Calculated properties

| Compound | Space group | Theory | Result |
|---|---|---|---|
| CaY2MoO6 | P1, triclinic | r2SCAN+U | elastic constant C45 1.6 GPa; elastic constant C46 -7.3 GPa; elastic constant C56 -1.2 GPa |
| (NH4)2Cu2P6O18·8H2O | P-1, triclinic | r2SCAN+rVV10 | elastic constant C44 15.4 GPa; elastic constant C55 12.6 GPa; elastic constant C66 11.5 GPa; elastic constant C14 0.9 GPa; elastic constant C15 2.6 GPa; elastic constant C16 -0.8 GPa |
| K3Nd(C2O4)3·3H2O | P-1, triclinic | r2SCAN+rVV10 | elastic constant C11 47.1 GPa; elastic constant C12 25.9 GPa; elastic constant C13 25.0 GPa; elastic constant C22 40.4 GPa; elastic constant C23 28.2 GPa; elastic constant C33 43.4 GPa |
| In2Al | C2/c, monoclinic | r2SCAN | elastic constant C11 60.8 GPa; elastic constant C12 43.0 GPa; elastic constant C13 47.8 GPa; elastic constant C22 64.0 GPa; elastic constant C23 42.3 GPa; elastic constant C33 60.4 GPa |
| CoAlGe | P4/nmm | r2SCAN | elastic constant C11 232 GPa; elastic constant C12 54.3 GPa; elastic constant C13 82.1 GPa; elastic constant C33 318 GPa; elastic constant C44 72.1 GPa; elastic constant C66 73.9 GPa |
| lithiomarsturite (LiCa2Mn2Si5O14(OH)) | - | r2SCAN+U | elastic constant C45 -2.5 GPa; elastic constant C46 -2.7 GPa; elastic constant C56 1.8 GPa |
| Ni6CuZn2 | C2/m, monoclinic | r2SCAN | elastic constant C44 116 GPa; elastic constant C55 67.5 GPa; elastic constant C66 119 GPa; elastic constant C15 40.2 GPa; elastic constant C25 -4.3 GPa; elastic constant C35 -35.5 GPa |
| BaSrAuN | Cmcm | r2SCAN+rVV10 | elastic constant C44 13.1 GPa; elastic constant C55 25.5 GPa; elastic constant C66 20.0 GPa |